Calculated properties

## bare Cu(111) surface, ordered monolayer of the carboxylic acid C12H25NO2 (R-COOH → RCOO* + ½ H2, R = 11-aminoundecyl), molecules packed at 3.64 per nm², 1 to a cell
r²SCAN+rVV10 on rev-vdW-DF2 geometries results
remark: not checked against measurements
energy of reaction per attached molecule starting from the unfunctionalised substrate and the gas (negative if downhill): -1.77 eV
substrate work function before coating: 4.95 eV

## bare α-Al2O3(0001), ordered monolayer of the thiol C11H24OS (R-SH → RS* + H*, R = 11-hydroxyundecyl, H* on a surface anion), 2.56 molecules per nm², 1 per cell
r²SCAN+rVV10 on rev-vdW-DF2 geometries results
remark: not checked against measurements
energy of reaction per attached molecule starting from the unfunctionalised substrate and the gas (negative if downhill): -2.41 eV